First-principles data

Within r²SCAN+SOC, AlB2-type lutetium diboride is found to have a N(E) within ~0.4 eV of E_F of 0.256 states/eV per atom. ClCoO₆Sr (#149) was studied in PBEsol, where its incompressibility equals 119 GPa. Within AM05, CoZn (Pm-3m) (remark: without LO-TO splitting) is found to have a highest phonon wavenumber at q = 0 (without LO–TO splitting) of 300 1/cm. Au₂Mg₂Y (#139) was studied in r²SCAN+SOC, where its N(E) within ~0.2 eV of E_F equals 0.498 states/eV per atom. Within r²SCAN+D3(BJ), AgBa₂Cu (#123) is found to have a N(E) within ~0.2 eV of E_F of 0.913 states/eV per atom. Within rMS-RPBEl, MnCu (P4/mmm) is found to have a N(E) within ~0.4 eV of E_F of 0.473 states/eV per atom and a largest single-site spin moment (m_max) of 3.752 Bohr magnetons. Within LDA, Rb₄SSe (#123) is found to have an electron effective mass of 0.31 mₑ. Within PBEsol, GaN₂Y (#115) ([100] axis strained uniaxially by +1%) is found to have a V/N of 14 Å³ per atom. Within PBEsol, beryllium telluride (BeTe) (#216) (shear strain of +2.25% between the [110] and [001] directions) is found to have a strain energy of 1.766 meV per atom and a τ of 1.143 GPa. Within r2SCAN, AgCdGaSSe₂ (#1) is found to have a V/N of 25 Å³ per atom. Within RPA@r²SCAN, HfMgN₂ (#141) is found to have a formation energy of -1.6 eV per atom. thiophosphoryl trifluoride (PSF₃) (#31) (at a pressure of 1.5 GPa) was studied in PET-MAD-S 1.6+D3(BJ) (machine-learned potential) (remark: without LO-TO splitting), where its highest phonon wavenumber at q = 0 (without LO–TO splitting) equals 949 1/cm. Within LAK, AsCaCdPSr (#36) is found to have a direction-averaged hole mass m_h (harmonic mean) of 0.365 mₑ. HfNi2P2 (P-3m1) was studied in PBEsol, where its formation energy equals -0.9 eV per atom. BaPdSiSr (#160) was studied in PBEsol, where its formation energy equals -0.6 eV per atom. Within HSE06, Al₄As₃In₂P₃ (#156) is found to have a calculated minimum direct band gap of 1.700 eV and a direction-averaged hole mass m_h (harmonic mean) of 0.269 mₑ. Within PET-OMAD-S (machine-learned potential), Be5Ti (P6/mmm) is found to have a V/N of 9 Å³ per atom. Au₄In₇Pd (#215) was studied in HSE06 (remark: doubtful: the cell and its end members may not have kept one structure), where its ΔE_mix vs. Fm3̄m AuIn₂ and Fm3̄m AuPd₂ equals -55.66 meV per atom. Within r²SCAN+D4, Ba2SrIn2 (P-3m1) is found to have a V/N of 42 Å³ per atom. Co₂Ge₂Sr (#139) was studied in r2SCAN (remark: without LO-TO splitting), where its highest phonon wavenumber at q = 0 (without LO–TO splitting) equals 299 1/cm. Mg₂ScSn (#123) (+1.2% (001) biaxial strain) was studied in r2SCAN, where its wavenumber of the lowest-lying optical phonon at the Brillouin zone centre (negative if imaginary) equals 142.1 1/cm. CHfN₂Ta₂ (#107) was studied in r2SCAN, where its formation energy equals -1.2 eV per atom. BaCu₂Mg₂ (#139) was studied in LDA, where its N(E) within ~0.2 eV of E_F equals 0.570 states/eV per atom. GeNa₂PbSe₄ (#8) (+0.75% (010) biaxial strain) was studied in r2SCAN, where its calculated band gap equals 1.7 eV. Within AM05+SOC, Ga₂Ir (#225) is found to have a wavenumber of the lowest-lying optical phonon at the Brillouin zone centre (negative if imaginary) of 171.7 1/cm. Within DD-r²SCANH, periclase (magnesia) (+3.6% (110) biaxial strain) is found to have a calculated band gap of 7.6 eV. In the lab, unstrained MgO (rock-salt, Fm-3m) shows a band gap of 7.8 eV (approximate). Ba₄GeS₄Se₄Si (#6) was studied in DD-RSH-CAM, where its calculated band gap equals 3.9 eV. Within DD-r²SCANH, AlAs₂Ga₂P (#119) is found to have a calculated band gap of 2.2 eV. O₈Sc₄Sn (#12) was studied in PBEsol (remark: without LO-TO splitting), where its highest phonon wavenumber at q = 0 (without LO–TO splitting) equals 736 1/cm. Within LDA, Nb2MoO8 (P1) (+1.6% biaxial strain in the (001) plane) is found to have a V/N of 14 Å³ per atom. HfIn2Tl (I-4m2) was studied in HISS, where its Debye characteristic temperature from elastic data equals 236.3 K. Within BEEF-vdW, Au₂InO₄ (#88) (lattice parameters set to Cu₂InO₄ values) is found to have a calculated band gap of 0.0 eV.